Computed values

[PBEsol+D3(BJ)] AlAu2Ca in P6_3/mmc: electronic density of states near the Fermi level (within about 0.2 eV) = 0.360 states/eV per atom
[DFT (PBEsol)] Ti5In4Ga in P4/mmm, +3% uniaxial strain along [110], other dimensions held: electronic density of states near the Fermi level (within about 0.2 eV) = 0.853 states/eV per atom, tension-positive uniaxial stress = 4.805 GPa